Calculated properties

[HSE06@PBE] GaAl2As3, slab cut parallel to the (010) plane, roughly 12 Å in thickness, corresponding to a {110} face of the cubic parent: calculated Eg = 1.7 eV
[HSE06@PBE] YGaAl2O6 in R32, rhombohedral: calculated Eg = 4.4 eV